Q: What does r2SCAN meta-GGA give for Li_Al in aluminum nitride (N↑ − N↓ equivalent to 2 μB at q = 0 and 1 μB at q = -1) (remark: this method missed its lab check)?
A: The transition level above valence band (0/-1) is 0.65 eV and the transition level below conduction band (0/-1) is 4.25 eV.

Q: What does r2SCAN meta-GGA give for an O atom (bonded to 3 In and 1 Ga; 3.13 Å from the defect) at an O vacancy holding two H (charge +2; as one H on metal and a hydroxyl; the missing O was bonded to 1 In and 2 Ga; nearest metals Ga at 1.8 Å, Ga at 1.9 Å, In at 2.3 Å, Ga at 3.1 Å and Ga at 3.3 Å) in amorphous In-Ga oxide (In:Ga = 1:5) (remark: such values missed their lab check; a learned potential made the glass)?
A: The quadrupole coupling C_Q of ¹⁷O is 2.47 MHz and the field-gradient asymmetry η is 0.71.

Q: What does r²SCAN on HSE06 geometries give for Li_Ga–Ti_Ga in beta-gallia [C2/m] (charge 0, spin 1/2, on the Ga site with 4 O at a mean 1.84 Å and the Ga site with 6 O at a mean 2.00 Å, about C1 symmetry, nucleus: Ga with 4 O at 1.82 to 1.89 Å, 1.89 Å from the atom with the most spin) (remark: the isotropic part lacks core polarization; in a test radical the isotropic part was over 25% off the all-electron value)?
A: The isotropic ⁶⁹Ga hyperfine coupling a is -83.0 MHz and the axial ⁶⁹Ga hyperfine coupling b (A∥ = a + 2b) is 1.44 MHz.

Q: What does r2SCAN meta-GGA give for amorphous Hf₄₁Si₁₁N₄₈ with one Hf atom replaced by B (sample mean, one value per site) (remark: not checked against measurements; a learned potential made the glass)?
A: The substitution energy (against bulk B and bulk Hf) is 3.04 eV.

Task: estimate the rev-vdW-DF2 result for an adlayer of cod on Al/Cu-terminated η2-CuAl(001) (axes b < c < a) (1.48 nm² cell, cod: 1,5-cyclooctadiene).
Answer: work function (2.7 per nm²) 4.49 eV and mean Bader charge per adsorbate (2.7 per nm²) -1.26 e

Q: What does LAK on r²SCAN geometries give for a Zn atom (bonded to 4 O; 2.97 Å from the defect) at interstitial H (charge +1; as a hydroxyl; nearest metals Zn at 2.4 Å, Zn at 2.4 Å, Zn at 2.5 Å, Ga at 2.6 Å and Zn at 2.6 Å) in a-In–Ga–Zn–O with cation ratio In:Ga:Zn = 1:3:6 (remark: such values missed their lab check; a learned potential made the glass)?
A: The quadrupole coupling C_Q of ⁶⁷Zn is -14.6 MHz.

Q: What does harmonic transition-state theory on rev-vdW-DF2 give for the reaction Ir(EtCp)(chd)* → Ir(EtCp)* + chd* on Ir(211) precovered with 7.7 NH per nm² (1.82 nm² cell, chd: 1,3-cyclohexadiene) (remark: this method missed its lab check on clean surfaces' barriers; an adsorbate's ring lies on the surface, and has nearly left its metal; the barrier may be too high, as the path starts above the reactants' lowest state; may be too fast, as any rise to the separated fragments isn't counted)?
A: The log10 of the forward rate constant in s⁻¹ (200 °C) is 1.2, the log10 of the forward rate constant in s⁻¹ (300 °C) is 3.3 and the log10 of the forward rate constant in s⁻¹ (400 °C) is 4.7.

Q: What does LAK on r²SCAN geometries give for a Zn atom (bonded to 5 O at 1.91 to 2.48 Å) in amorphous GaZnO_x (Ga/Zn = 1/2) (pristine, quenched model 4) (remark: such values missed their lab check; a learned potential made the glass)?
A: The quadrupole coupling C_Q of ⁶⁷Zn is 34.4 MHz.

Task: estimate the r²SCAN+rVV10 result for the reaction Y-O + NH3 → Y-NH2 + H-O of one molecule with one Y-O bond in a-Y₂Si₂O₇ (reaction at one typical 2.37 Å bond, where the attacked Y has 7 O ligands and the departing O binds 1 Si and 2 Y at 87° and 129° to that bond) (remark: a learned potential made the glass; other bonds change too; the attacked bond doesn't fully break).
Answer: zero-point correction to the reaction energy (from the free gas and the empty glass) 0.13 eV

Task: estimate the r²SCAN with half a core hole result for an O atom (neighbours Zn at 1.97 Å (which has 3 O), Zn at 1.98 Å (4 O), Zn at 1.98 Å (3 O), Zn at 1.98 Å (4 O); 2.65 Å from the defect) at an O vacancy (charge 0; the missing O was bonded to 4 Zn; nearest metals Zn at 1.5 Å, Zn at 1.8 Å, Zn at 1.9 Å, Zn at 2.5 Å and Zn at 3.3 Å) in amorphous GaZnO_x (Ga/Zn = 1/5) (broadening = 1 eV, energy calibrated to expt. ZnO peak) (remark: such values missed their lab check; a learned potential made the glass).
Answer: onset of the O K-edge absorption (where the cross-section reaches 0.25 Mb) 531.50 eV, centroid of the O K-edge absorption (over 528 to 548 eV) 539.10 eV, peak energy of the O K-edge absorption (1st of 4 peaks) 533.5 eV, peak energy of the O K-edge absorption (2nd of 4 peaks) 538.1 eV, peak energy of the O K-edge absorption (3rd of 4 peaks) 543.3 eV and peak energy of the O K-edge absorption (4th of 4 peaks) 546.7 eV

Q: What does r²SCAN+rVV10 give for the band of the bend of CH bonded to two C and Ru (the 5th highest in wavenumber of 6 such; 2 modes per cell) at the reacting site after the step RuCp2 → Ru(C5H5)* + C5H5* on bare W(110) (1.1 nm² cell) (remark: not checked against measurements; the product may have lower forms)?
A: The infrared intensity (per cell, field normal to the surface) is 0.2 km/mol.

Q: What does RPBE//rev-vdW-DF2 give for Ru(acac)2(CO)₂* ⟶ Ru(acac)2(CO)* + CO* over Ru(0001) at a precoverage of 15.7 Zn nm⁻² (1.59 nm² cell, acac: acetylacetonate) (remark: the reactant is unbound in this method, so this means little)?
A: The activation barrier from the adsorbed reactant is 3.30 eV.